gaseous CHI, name: iodomethylene by PBE0-D3(BJ)//ωB97X-D3(BJ) (remark: a ground state's spin is unsure) → Eel(S = 1) − Eel(S = 0) -0.13 eV
low-density amorphous InGaZnO₄ (5.24 g/cm³) with one O atom replaced by N, site-averaged value by HSE06 (relaxed in HSE06) (remark: a learned potential made the glass; not checked against measurements, and a related check on crystals missed) → energy change on filling the oxygen vacancy from ½N₂ (charge 0 before and -1 after, Fermi level at the conduction band edge, negative if favourable) 0.21 eV, energy change on filling the oxygen vacancy from ½N₂ (charge +2 before and -1 after, Fermi level at the conduction band edge, negative if favourable) -0.31 eV
amorphous mixed oxide of indium, gallium and zinc in the atomic proportions 4:1:1, O atom (bonded to 3 In and 1 Zn; 3.09 Å from the defect) at an O vacancy (charge +2; the missing O was bonded to 3 In and 1 Zn; nearest metals In at 2.4 Å, In at 2.6 Å, Zn at 2.6 Å, In at 2.7 Å and In at 3.3 Å) by DFT (r2SCAN) (remark: such values missed their lab check; a learned potential made the glass) → ¹⁷O quadrupole coupling constant (C_Q) 4.22 MHz, EFG asymmetry parameter η 0.68
ZrN (zirconium(III) nitride) [Fm3̄m], free-standing (111) slab, 1.19 nm thick,, 9-atomic-layer slab, Zr termination on both surfaces, 300 K, current ∥ [12̄1] by RPBE on rescaled r²SCAN geometries (remark: not checked against measurements) → ballistic conductance normalised to width 8.24 G₀/nm, ballistic conductance per unit cross-sectional area 0.533 ×10¹⁵ S/m², ballistic conductance per unit area normalised by its bulk value 0.476, σ/σ_bulk in the constant relaxation time approximation with τ = τ_bulk 0.196, majority-spin fraction of the ballistic conductance 40 %
bare silicon (001) surface with a 2×1 reconstruction, band of the Si-H stretch of SiH bonded to Ge and two Si (one mode per cell) at the reacting site after the step SiH3CH3(g) → SiH2CH3* + H* (at the two atoms of one dimer (bare Si and bare Ge)), in-plane cell area of 2.4 nm² by rev-vdW-DF2 (remark: the product may have lower forms) → d_avg of the bonds involved in the stretching mode 1.506 angstrom
clean C54-TiSi₂(001) slab, surface Ti atom (bonded to 8 Si, and to Cl of the adsorbate; 0.1 Å above the adsorbate-free surface's top heavy atom) beside reacted ClF3 (split into Cl (on Ti) and 3 × F (on Ti)), θ = 0.64 nm⁻² by PBEsol ΔSCF on r²SCAN+rVV10 geometries (remark: its lab check passed, but had no case like this; the thin slab distorts; the surface is metastable, as it has a lower form; other products may be lower) → Ti 2p3/2 CLS relative to the substrate component 0.89 eV
HCOOH adsorbed on Ru(0001) precovered with 9.8 CO per nm², 1.02 nm² cell by RPBE//rev-vdW-DF2 (remark: the same calculation in rev-vdW-DF2 missed its lab check on clean surfaces) → adsorption energy E_ads (negative = bound) -0.09 eV, change in adsorption energy relative to the clean surface (positive = weaker binding) 0.10 eV
an N vacancy with added F near the interface of Si3N4 on Si(001), 0.1 Å into the Si from interface 1 by hybrid DFT (HSE06) (remark: one site in one model; this method missed its lab check) → Et − Ev (+2/+1), Si 0.04 eV, Et − Ev (+1/0), Si 0.09 eV
SiH₃Cl_ad → SiH₂Cl_ad + H_ad on IrSi (011) (Si-terminated, axes b < a < c) by r²SCAN+rVV10//rev-vdW-DF2 (remark: the same calculation in rev-vdW-DF2 missed its lab check; the top lies below the separated reactants or products) → activation barrier relative to the adsorbed reactant -0.03 eV, transition-state energy referenced to the vapour-phase reactant -0.49 eV
dissociative attachment process e + MoO₂ → O + MoO⁻ in the gas phase by PBE0-D3(BJ)//ωB97X-D3(BJ) (remark: not checked against measurements; a ground state's spin is unsure) → minimum energy thermochemically required for the reaction at 0 K 5.24 eV
c-[C(CH₃)(O)CHCHCHCH]* → CH₃C(O)CHCHCHCH* on Ir(211) by harmonic transition-state theory on rev-vdW-DF2 (remark: this method missed its lab check on barriers) → log10 k_fwd (s⁻¹) at 200 °C 2.5, log10 k_fwd (s⁻¹) at 300 °C 4.4, log10 k_fwd (s⁻¹) at 400 °C 5.7, log10(k_−1/s⁻¹), reverse step, T = 300 °C 2.4
Mo adatoms on Mo(321), in-plane cell area 1.11 nm² by r²SCAN+rVV10//rev-vdW-DF2 (remark: not checked against measurements; lies above a mixture of thinner and denser layers in rev-vdW-DF2) → mean energy of formation per adsorbate from Mo(s) at 3.6 per nm² 0.11 eV, mean energy of formation per adsorbate from Mo(s) at 7.2 per nm² 0.04 eV, mean energy of formation per adsorbate from Mo(s) at 9.0 per nm² 0.05 eV, mean energy of formation per adsorbate from Mo(s) at 12.6 per nm² 0.03 eV
amorphous SiO₂ slab with an areal density of 4.1 OH per nm², etch step (*O)SiF3 + H2O(g) → *OH + SiF3(OH)(g) (H2O breaking the last Si-O back bond; once the site has reacted with 1 HF), 1.45 nm² cell, Si site starting with 1.56, 1.57 and 1.57 Å bonds to F and one 1.59 Å bond to O by r²SCAN+rVV10 (remark: one patch of a glass that a learned potential made; one site of one small amorphous model; the surface is metastable, as it has a lower form) → ΔE_ZPE for the barrier measured from the adsorbed state -0.12 eV, zero-point contribution to the energy of the transition state above the separated reactants -0.02 eV, zero-point correction to the adsorption energy before reaction 0.1 eV, zero-point correction to ΔEr, non-interacting reactants to non-interacting products 0.03 eV
Pca2₁ HfO₂ with 6.25% Dy on cation sites, compensated by vacancies on 1.56% of O sites, fully relaxed, one Hf₃₀Dy₂O₆₃ SQS, lowest unconstrained polarization switching pathway found for 32 f.u. by DFT (PBEsol) (remark: not checked against measurements) → switching barrier Eb 50.1 meV per formula unit
(010) face of MnP-type NiSi with an isolated H adatom in each surface cell, surface unit cell of area 114 Å² by DFT (r2SCAN) → mean Si-H bond length between added atoms and substrate 1.49 angstrom
gaseous Hf(MeCp), name: (methylcyclopentadienyl)hafnium by CCSD(T)//ωB97X-D3(BJ) (remark: not checked against measurements; spin-contaminated; a ground state's spin is unsure) → ionization energy (adiabatic) 6.07 eV
K adatom on freestanding monolayer 1T-SnS₂ by r²SCAN+rVV10 (remark: a shallow level, mostly set by the cell's size; depends on the cell's size; such values missed their lab check) → (+/0) level relative to the valence band maximum 1.60 eV, (+/0) level's depth below the conduction band minimum 0.35 eV, absolute (+1/0) transition level (vacuum level = 0) -5.51 eV
ClF₃ over fluorinated rutile TiO₂(110) bearing F at 5.2 nm⁻² in terminal and 5.2 nm⁻² in bridging sites, associative (non-dissociative) adsorption at 0.87 nm⁻² by r²SCAN+rVV10 (remark: not checked against measurements; depends on the slab's thickness; the surface is metastable, as it has a lower form) → adsorption energy (negative if bound) -0.32 eV
Hf (hafnium metal) [P6₃/mmc] by DFT (r2SCAN) → a-axis length 3.193 angstrom, c lattice constant 5.037 angstrom
As2Se3 [C2/m], Cr on As's site, on the 4i site with 6 Se neighbours at a mean 2.68 Å by r²SCAN+rVV10 → QTAIM charge of the Cr atom with the defect in the 0 charge state 1.25 e
O at an interstitial site in amorphous In-Ga oxide (In:Ga = 2:1 at. ratio), peroxide configuration when the defect charge is 0, one O coordinated to In at 2.14 and 2.15 Å, the other to In at 2.27, 2.28 and 2.63 Å by DFT (r2SCAN) (remark: a learned potential made the glass; not checked against measurements, and a related check on crystals missed; a single hole may be bound too weakly; one site in one model; a lower form of another sort isn't counted) → (-/2-) level's depth below the conduction band minimum 0.89 eV, (-/2-) level relative to the valence band maximum 0.34 eV
BN [F-43m], Al on B's site, neutral, 1e20 defects/cm³ by r²SCAN + T-matrix and Boltzmann transport (remark: this method missed its lab check) → lattice thermal conductivity at room temperature with defect scattering from the mass difference only 534 W/(m·K), κL (300 K, defect IFC perturbation only) 549 W/(m·K)
gaseous HfCpBr⁺, doublet, cation of: bromo(cyclopentadienyl)hafnium by ωB97X-D3(BJ) → E_ZPE 2.332 eV
the reaction Ni(Me-amd)2(g) + Si2H6(g) → NiSi2(s) + HMe-amd(g) + CH3NCCH2(g) + CH2NH(g) + 3 H2(g), HMe-amd: N,N'-dimethylacetamidine, Me-amd: N,N'-dimethylacetamidinate by optB88-vdW//rev-vdW-DF2 (remark: this method missed its lab check, putting depositions too far uphill) → electronic energy change of the reaction, ΔE 0.40 eV, ΔG_rxn (200 °C, each gas at 1 bar) -2.32 eV, ΔG_rxn (300 °C, each gas at 1 bar) -2.83 eV, ΔG_rxn (400 °C, each gas at 1 bar) -3.34 eV